Simulation summary

## SnAl2Mn3 (P-3m1)
DFT (PBEsol) results
remark: without LO-TO splitting
maximum zone-center phonon frequency (no LO-TO splitting): 311 1/cm

## CoRuZrSc (P4mm), under biaxial strain of +2.4% in the (100) plane, other dimensions fixed
HSE06 hybrid DFT results
remark: without LO-TO splitting
maximum zone-center phonon frequency (no LO-TO splitting): 299 1/cm

## ordered Sn0.5Ge0.5 (P3m1), under biaxial strain of +1.5% in the (11-20) plane, other dimensions fixed
MACE-MPA-0+D3(BJ) (machine-learned potential) results
remark: without LO-TO splitting
maximum zone-center phonon frequency (no LO-TO splitting): 208 1/cm

## ordered Sn0.3Ge0.3Si0.4 (R3m)
r2SCAN meta-GGA results
remark: without LO-TO splitting
maximum zone-center phonon frequency (no LO-TO splitting): 418 1/cm